{"compound": "Mg2CdIn2SiO8", "space_group": "Cm", "method": "SevenNet-0 (machine-learned potential)", "bulk modulus K [GPa]": 127}